AgAl4Ga5 in C2/m | r2SCAN | volume 18.2 Å³ per atom
Cu2F8SnTl in P-1 | HSE06 | calculated band gap 0.52 eV